Computed values

Task: estimate the r²SCAN+rVV10 result for Mo(CO)6 adsorbed on a full inhibitor layer of trichloro(propyl)silane (bound by Si(nPr)Cl3 → SiC3H7Cl2* + Cl*; 1.7 per nm²) on clean TiN (100) facet (surface cell area 1.78 nm²) (remark: not checked against measurements).
Answer: molecular ΔE<sub>ads</sub> (negative for binding) -1.11 eV